Calculated properties

C24H20N4O4 (P-1) | r2SCAN+rVV10 | ratio of bulk to shear moduli (K/G): 2.62 | vl: 4.16 km s⁻¹ | speed of sound (transverse waves): 2.10 km s⁻¹ | average elastic wave velocity vm: 2.35 km s⁻¹ | Debye temperature: 334 K | κL,min: 1.1 W/m·K